Within VASP (PBEsol), WS2 with 40% MoS2, doped with 10^20.52 cm⁻³ Nb, grown at 1100 °C with anion share 0.8 is found to have a log₁₀ of the valence-band hole concentration in cm⁻³ of 20.52, a log₁₀ of the solute saturation concentration in cm⁻³ of 20.94 and a dopant chemical potential relative to saturation of -0.320 eV.

10^20 cm⁻³ B-doped Si–40 at.% Ge grown at a temperature of 750 °C was studied in VASP (PBEsol with hybrid band edges), where its log₁₀ of the valence-band hole concentration in cm⁻³ equals 20.00 and its dopant chemical potential relative to saturation equals 0.453 eV.

a crystal of GaP with beryllium doping of 10^17 per cm³, thermally annealed at 550 °C following 720 °C growth at anion share 0.3 under hydrogen at 10^−1 bar was studied in VASP (PBEsol with hybrid band edges), where its log₁₀ of the valence-band hole concentration in cm⁻³ equals 16.98 and its dopant chemical potential relative to saturation equals -0.741 eV.

BP, doped with 10^17.3 cm⁻³ Be, grown at 725 °C with anion share 0.6 was studied in VASP (PBEsol with hybrid band edges), where its log₁₀ of the valence-band hole concentration in cm⁻³ equals 17.20, its EA − EV equals 0.0792 eV and its dopant chemical potential relative to saturation equals -0.0502 eV.

WS2, doped with 10^20.65 cm⁻³ Nb, grown at 1100 °C with anion share 0.8 and 10^−3 bar of hydrogen, annealed at 775 °C was studied in HSE06 defect energies with mass action (remark: hydrogen from H2 or its compound with the anion, whichever gives it the lower chemical potential), where its log₁₀ of the valence-band hole concentration in cm⁻³ equals 20.65, its log₁₀ of the solute saturation concentration in cm⁻³ equals 20.66 and its dopant chemical potential relative to saturation equals -0.00481 eV.

Within our DFT code (r²SCAN), (Ta, O) co-doped MoS2–5% WS2 (10^20.6 cm⁻³ Ta, 10^16.3 cm⁻³ O) annealed at 675 °C after growth at 800 °C in 10^−4 bar of hydrogen at anion share 0 (remark: hydrogen from H2 or its compound with the anion, whichever gives it the lower chemical potential) is found to have a log₁₀ of the valence-band hole concentration in cm⁻³ of 20.60 and a dopant chemical potential relative to saturation of -0.0472 eV.

Within our DFT code (r²SCAN), ZnTe, doped with 10^17 cm⁻³ P, grown at 700 °C with anion share 0.4 is found to have a log₁₀ of the valence-band hole concentration in cm⁻³ of 17.50, an EA − EV of 0.0447 eV and a dopant chemical potential relative to saturation of -0.984 eV.

Within VASP (PBEsol with hybrid band edges), MoS2:Ta ([Ta] = 10^19 cm⁻³, growth temperature 700 °C, anion share 0.1) is found to have a log₁₀ of the valence-band hole concentration in cm⁻³ of 17.72, an EA − EV of 0.190 eV and a dopant chemical potential relative to saturation of -0.600 eV.

Within VASP (PBEsol with hybrid band edges), 10^19.55 cm⁻³ B-doped Si–10 at.% Ge grown at a temperature of 400 °C is found to have a log₁₀ of the valence-band hole concentration in cm⁻³ of 19.55, an EA − EV of 0.0254 eV and a dopant chemical potential relative to saturation of 0.619 eV.

Within VASP (PBEsol), WSe2:Ta ([Ta] = 10^20.7 cm⁻³, growth temperature 1100 °C, anion share 0.6) is found to have a log₁₀ of the valence-band hole concentration in cm⁻³ of 20.70 and a dopant chemical potential relative to saturation of -0.369 eV.

AlSb:Ge ([Ge] = 10^19.7 cm⁻³, growth temperature 900 °C, anion share 0) was studied in HSE (33% exact exchange) defect energies in mass action, where its log₁₀ of the valence-band hole concentration in cm⁻³ equals 19.69, its log₁₀ of the solute saturation concentration in cm⁻³ equals 19.99 and its dopant chemical potential relative to saturation equals -0.134 eV.

Within VASP (PBEsol with hybrid band edges), ZnTe, doped with 10^19.33 cm⁻³ P, grown at 800 °C with anion share 0.25 is found to have a log₁₀ of the valence-band hole concentration in cm⁻³ of 19.31, an EA − EV of 0.0447 eV, a log10 of the compensating charge concentration in cm⁻³ of 17.94 and a dopant chemical potential relative to saturation of 0.187 eV.